DFT results

- tetragonal barium tin telluride Ba₂SnTe₄ (space group #139): MACE-MPA-0 (machine-learned potential) lowest optical-branch frequency at the BZ center (negative for an imaginary mode) -35.95 1/cm
- tetragonal ordered Ge₀.₅Si₀.₅O₂ (space group #82), fixed SnSiO₄ cell: DFT (PBE) lowest optical-branch frequency at the BZ center (negative for an imaginary mode) 103.9 1/cm